Computed values

(010)-oriented RuWO5 surface in Amm2, orthorhombic, 3.9 Å thin film by PBEsol -> calculated E_gap 0.00 eV
RbKCl2 in P4/mmm, (110) surface, 9.4 Å film by HSEsol -> calculated E_gap 6.11 eV
TlSe in I4/mcm by PBE (remark: doubtful: the result may owe much to the strain of another method's geometry) -> calculated E_gap 0.00 eV [experiment: band gap = 0.75 eV (tetragonal)]
orthorhombic tridymite (SiO2) in C222_1, orthorhombic, (110) facet, 4.3 Å thin film by HSE06@PBE -> calculated E_gap 7.34 eV [experiment: bulk SiO2 (phase not stated): band gap = 8.95 eV]
Sn3SSeTe in P3m1, trigonal by HSE06 -> calculated E_gap 0.37 eV
WMoS3Te in Pmn21 by PBE+D3(BJ) -> calculated E_gap 0.64 eV
Cs6InAs3 in P21/m, (010) surface, 12.9 Å film by r²SCAN -> calculated E_gap 0.47 eV
AlAs, (110) film, about 14 Å thick by HSE06 -> calculated E_gap 1.54 eV
BeZn2F6 in C222, orthorhombic by HSE06@PBE -> calculated E_gap 7.43 eV
In2GaS4 in P3m1, trigonal, nanosheet, layer number N = 1 by LDA -> calculated E_gap 0.00 eV
Na2NiF6 in Fm-3m, cubic by HSE06 -> calculated E_gap 3.99 eV
TaWMoSi6 in Fmm2, orthorhombic by PBEsol -> calculated E_gap 0.00 eV
Hg3Zn3Se3Te2S in P31m, trigonal by r2SCAN+D3(BJ) -> calculated E_gap 0.41 eV
IrPt in P4/mmm, tetragonal by PW91 -> calculated E_gap 0.00 eV
Zr2CoNiIn in Cmmm by WC -> calculated E_gap 0.00 eV
ZrSnSe2Te2 in P2/m, sheet, 2 layers by PBE+D3(BJ) -> calculated E_gap 0.00 eV